DFT results

We ran HSEsol on K2AsBr5 [I4mm] and found that its calculated least direct gap is 3.60 eV, its density is 3.40 g/cm³ and its energy above competing phases is 27 meV/atom. We ran r2SCAN+U on α-CrF4 [P42/mnm] and found that its net magnetic moment is 0.0 μB/atom. We ran r2SCAN+U on Cs3MnCl4 [R-3m] and found that its net magnetic moment is 0.0 μB/atom. We ran r2SCAN+U, with Eu²⁺ and U = 5 eV on EuB2O3F2 [P-3] and found that its position of the lowest empty 4f level by r2SCAN+U is 14.0 eV and its position of the highest filled 4f level by r2SCAN+U is 3.2 eV. When ScFe2P2 [I4/mmm] is calculated with r2SCAN, the bulk modulus is 192 GPa. We ran PBEsol+DMFT at 600 K with a fixed double counting, paramagnetic on V2Ni3Sb3 [Imm2] (double counting: fixed, kelvin: 600) and found that its paramagnet's gap by DMFT is 0.0 eV, its mass enhancement by DMFT is 1.6, its electronic heat capacity coefficient γ by DMFT, per formula unit is 39.7 mJ/(mol K²), its paramagnet's largest lasting local moment along one axis by DMFT is 0.7 μB and its largest instantaneous local moment along one axis by DMFT is 2.07 μB. We ran PBE on TaPtSn [F-43m] and found that its formation energy is -0.2 eV/atom. When VSe4 [C2/c] is calculated with r2SCAN+rVV10, the largest atomic moment is 1.33 μB and the magnetisation is 0.09 T. We ran HSE06 on ScTaFe2 [Fm-3m] and found that its calculated band gap is 0.0 eV. When AgCd2GaS4 [Pmn21] is calculated with r2SCAN, the density is 4.70 g/cm³, the energy above competing phases is -1 meV/atom and the cohesive energy is 3.17 eV/atom. Measurements on it find a density of 4.7557 g/cm³ (orthorhombic, X-ray density). We ran r2SCAN+D4 on N2O3 [P212121] and found that its density is 1.80 g/cm³ and its energy above competing phases is 172 meV/atom. Experiment gives N2O3 (solid) a density of 1.782 g/cm³ (78 K). We ran r2SCAN+rVV10 on Sr2Cr3As2O2 [I4/mmm] and found that its net magnetic moment is 0.0 μB/atom. When K2ScCrO4 [P2/m] is calculated with r2SCAN+U, the volume is 13 Å³/atom. We ran r2SCAN+rVV10 on Ag2ReI6 [I4/mmm] and found that its formation energy is 0.0 eV/atom. We ran r2SCAN+rVV10 on RhSCl [P3m1] and found that its volume is 19 Å³/atom. We ran r2SCAN on LuNi2Pb [Fm-3m] and found that its density is 12.41 g/cm³, its energy above competing phases is 116 meV/atom, its cohesive energy is 4.34 eV/atom and its states at Fermi level is 0.57 per eV per atom.